DFT results

Q: What does rev-vdW-DF2 give for Al(N(CH3)2)3 adsorbed on Al/Ni-terminated NiAl(110) precovered with 3.7 PF3 per nm² (surface cell area 1.64 nm²) (remark: the layer rearranges into a higher form than its reference, and a lower one may exist)?
A: The d(Al_ads–Ni_surf), shortest is 2.41 Å, the shortest Al_ads–Al_surf distance is 2.88 Å, the d(N_ads–Al_surf), shortest is 2.02 Å, the max. Al-N bond length (adsorbate) is 1.99 Å and the max. C-N bond length (adsorbate) is 1.48 Å.